Simulation summary

RPBE//rev-vdW-DF2 gives C adatoms on the Si-terminated (011) surface of PtSi (axes b < a < c) (1.58 nm² cell) (remark: not checked against measurements; the surface itself rearranges; lies above a mixture of thinner and denser layers in rev-vdW-DF2) an E_form per adsorbate (mean, 5.7 nm⁻², reference states CH4(g), H2(g)) of 3.45 eV, an E_form per adsorbate (mean, 6.3 nm⁻², reference states CH4(g), H2(g)) of 3.50 eV and an E_form per adsorbate (mean, 7.6 nm⁻², reference states CH4(g), H2(g)) of 3.56 eV.

transition-state theory on optB88-vdW//r²SCAN+rVV10 predicts that the reaction O-H* + Ru(EtCp)2 → O-Ru(EtCp)* + EtCpH (Ru(EtCp)2 = bis(ethylcyclopentadienyl)ruthenium) at a full inhibitor layer of butylphosphonic acid (bound by BuPO3H2 + OH* → PC4H10O3* + H2O; 5.4 per nm²) on amorphous Al2O3 with 7.2 OH per nm² (1.11 nm² cell, gas at 10 Pa) (remark: not checked against measurements; from a constrained structure, not a true saddle; one patch of a glass that a learned potential made; the final products' energy is unknown; the reference layer relaxed to a lower form; the slab has a lower form; with estimated vibrations) has a log10 of the net turnover frequency in s⁻¹ at 150 °C, neglecting competing reactions of -141.3, a log10 of the net turnover frequency in s⁻¹ at 250 °C, neglecting competing reactions of -114.8 and a log10 of the net turnover frequency in s⁻¹ at 350 °C, neglecting competing reactions of -96.7.

ωB97M-V//ωB97X-D3(BJ) predicts that the gas-phase dissociation B(OEt)⁺ → B⁺ + OEt (remark: not checked against measurements; a structure keeps a stray imaginary mode) has a D(0 K) of 5.70 eV.

HSE06 on r²SCAN+rVV10 geometries gives layered hexagonal (held flat) AlN with In on 16.7% of the cation sites, with the dopants filling whole columns along c (stress-free, Al40In8N48 cell) (remark: this method missed its lab check) a calculated band gap (counting any defect levels) of 3.3 eV.

PBE0-D3(BJ)//ωB97X-D3(BJ) predicts that gaseous BCl2(OMe) (name: dichloro(methoxy)borane) (remark: not checked against measurements; the ion is at best metastable) has an adiabatic electron affinity (AEA) of -0.21 eV and a vertical detachment energy (VDE) of the anion of 1.66 eV.

B2GP-PLYP-D3(BJ)//ωB97X-D3(BJ) gives the gas-phase dissociative electron attachment e⁻ + TaMeCl4 → TaMeCl3⁻ + Cl (remark: not checked against measurements; a ground state's spin is unsure) a thermochemical threshold at 0 K of 2.62 eV.

transition-state theory on rev-vdW-DF2//r²SCAN+rVV10 (no better than guessing on published processes) gives the initial uptake of tricarbonyl(trimethylenemethane)ruthenium after the inhibitor pyridine (100 Pa; a full layer wherever it stays) on bare Mo(110) versus amorphous SiO2 with 4.1 OH per nm² (precursor at 10 Pa) (remark: this method missed its lab check on sticking probabilities; first steps on ideal surfaces, not a film's selectivity; one patch of a glass that a learned potential made; the limits are for a further step that takes 1 s or no time; the reference surface relaxed to a lower form; the slab has a lower form; this approach missed its lab check on selectivity; uptake on Mo(110) may be too high) a lower bound on the uptake rate on Mo(110) relative to that on SiO2 at 250 °C, as log10 of -17.1, a lower bound on the uptake rate on Mo(110) relative to that on SiO2 at 350 °C, as log10 of -14.5, an upper limit of log10(R_Mo(110)/R_SiO2) for uptake at 250 °C of -14.7 and an upper limit of log10(R_Mo(110)/R_SiO2) for uptake at 350 °C of -10.5.

r²SCAN+rVV10//rev-vdW-DF2 gives adsorbed CH4 on the Si-terminated (011) surface of MnP-type RhSi (axis convention b < a < c) (remark: the same calculation in rev-vdW-DF2 missed its lab check on binding energies) an adsorption free energy in the harmonic approximation at 200 °C and 10 Pa of 0.63 eV, an adsorption free energy in the harmonic approximation at 300 °C and 10 Pa of 0.78 eV and an adsorption free energy in the harmonic approximation at 400 °C and 10 Pa of 0.93 eV.

PBE0-D3(BJ)//ωB97X-D3(BJ) predicts that gaseous Ge(OH)(dmap) (name: (1-dimethylamino-2-propoxo)(hydroxo)germanium) (remark: not checked against measurements; the ion is at best metastable; a dipole-bound anion wouldn't show in this basis) has an adiabatic EA with rearrangement of the anion of -0.24 eV.

HISS gives a stack of SiO2 on the polar faces of Al0.25Ga0.75N (interface 1, the metal face, (0001), of Al0.25Ga0.75N against SiO2) (remark: one small model of the interface; the same calculation in HSE06 missed its lab check) a VBM difference, Al0.25Ga0.75N minus amorphous SiO2 of 1.26 eV and an electron barrier height from the Al0.25Ga0.75N CBM to the amorphous SiO2 CBM of 2.68 eV.

harmonic transition-state theory on rev-vdW-DF2 predicts that CH2CHC(ads) → CHCHC(ads) + H(ads) on C54-TiSi2(131) (Si/Ti termination, a < b < c) (remark: this method missed its lab check on barriers; the barrier may be too low, as DFT didn't follow the whole path) has a decadic logarithm of the forward rate coefficient in s⁻¹ at 200 °C of 3.3, a decadic logarithm of the forward rate coefficient in s⁻¹ at 300 °C of 4.9, a decadic logarithm of the forward rate coefficient in s⁻¹ at 400 °C of 6.0 and a base-10 logarithm of the per-site reverse rate constant in s⁻¹ at 300 °C and unit coverages of 6.2.

transition-state theory with Eckart tunneling on PBE0-D3(BJ)//ωB97X-D3(BJ) gives the gas-phase proton-transfer reaction Ni(CH2CHCH2)2 + CH3OH → Ni(CH2CHCH2)(CH3O) + CH3CHCH2 (remark: the same calculation in ωB97M-V missed its lab check on rates; part of the path wasn't followed, so the barrier may be higher) a log10 of the high-pressure-limit rate constant (cm³ molecule⁻¹ s⁻¹) at 100 °C of -20.2, a log10 of the high-pressure-limit rate constant (cm³ molecule⁻¹ s⁻¹) at 200 °C of -18.9, a log10 of the high-pressure-limit rate constant (cm³ molecule⁻¹ s⁻¹) at 300 °C of -18.0 and a log10 of the high-pressure-limit rate constant (cm³ molecule⁻¹ s⁻¹) at 400 °C of -17.4.

r²SCAN+rVV10 gives the reaction Ge2H6(g) → GeH3* + GeH3* (dissociative adsorption; the two halves go to facing atoms of two dimer rows) at whichever two nearby dimer atoms give the lowest path (bare Si and bare Si) on clean strained-Si (001) surface (2×1, −1.5% in-plane strain) (2.29 nm² cell) (remark: this method missed its lab check on barriers; a state with two lone dangling bonds may have a lower, spin-polarized form) a surface reaction barrier from the adsorbed reactant, E_act of 0.62 eV, a transition-state energy relative to the separated reactants of -0.06 eV and a backward reaction barrier of 2.10 eV.

HSE06 gives Ga on Zn's site next to a vacancy of In in InGaZnO4 (space group P2/m) (with its cations ordered, in its lowest form at each charge) (remark: not checked against measurements) a trap level E_t − E_v (-/2-) of 1.29 eV, a pressure derivative of the (-1/-2) level position above the valence-band maximum of -6 meV/GPa and a d[E_C − ε(-1/-2)]/dP of 29 meV/GPa.

harmonic transition-state theory on RPBE//rev-vdW-DF2 gives the reaction Rh(cod)(Cp)* → Rh(cod)* + (Cp)* on Rh(211) (cod: 1,5-cyclooctadiene) (remark: the reactant is unbound in this method, so this means little) a decadic logarithm of the forward rate coefficient in s⁻¹ at 200 °C of 12.4, a decadic logarithm of the forward rate coefficient in s⁻¹ at 300 °C of 12.6 and a decadic logarithm of the forward rate coefficient in s⁻¹ at 400 °C of 12.7.

a collision-limit estimate on ωB97M-V//PBE0-D3(BJ) predicts that the gas-phase reaction SbCl2 → SbCl + Cl (remark: not checked against measurements) has an upper-bound log10 k(p→∞) at 200 °C, with k in s⁻¹ of -19.5, an upper-bound log10 k(p→∞) at 300 °C, with k in s⁻¹ of -13.4 and an upper-bound log10 k(p→∞) at 400 °C, with k in s⁻¹ of -9.1.